Computed values

- Mg1 O6 Sn5, atomically thin sheet: DFT (PBEsol) (remark: doubtful) EA 2.33 eV
- Bi1 Sb1 Sn1 Te4, atomically thin sheet: HSE06@PBE EA 4.25 eV
- Ge1 Sb2 Te4, atomically thin sheet, in the SnSb₂Te₄ lattice: HSE06@PBE EA 4.24 eV
- S1 Se1 Sn1, atomically thin sheet, in the TiSSe lattice: DFT (PBE) (remark: doubtful) EA 4.95 eV
- Hf2TeSeS2, sheet: DFT (PBEsol) EA 5.04 eV
- S1 Se1 Ti1, atomically thin sheet, in the SnSSe lattice: DFT (PBE) (remark: doubtful) EA 5.58 eV
- Se2 W1, atomically thin sheet: DFT (PBE) EA 3.55 eV
- In2 Pb1 Te4, atomically thin sheet, in the PbBi₂Te₄ lattice: hybrid DFT (HSE06) EA 5.26 eV
- Al5 Ga3 Se4 Te4, atomically thin sheet, in-plane εxx = εyy = +0.8%: DFT (PBE) (remark: doubtful) EA 3.79 eV
- GeSSe, sheet, on the lattice of PtSSe: DFT (PBE) (remark: doubtful) EA 6.32 eV
- Mo1 S2, atomically thin sheet, in-plane εxx = εyy = +0.5%: DFT (PBE) EA 4.33 eV
- Mo1 Se2, atomically thin sheet: optB86b-vdW EA 3.97 eV